Simulation summary

rev-vdW-DF2 run on Al(acac)(CH3)2 adsorbed on Al-terminated RuAl(100), acac: acetylacetonate finished: shortest C–Al bond length between adsorbate and surface = 2.19 Å, shortest O–Al bond length between adsorbate and surface = 1.92 Å, longest Al–C bond in the adsorbed species = 1.98 Å, d_max(C-C) within the adsorbate = 1.52 Å, longest Al–O bond in the adsorbed species = 1.89 Å, longest C–O bond in the adsorbed species = 1.48 Å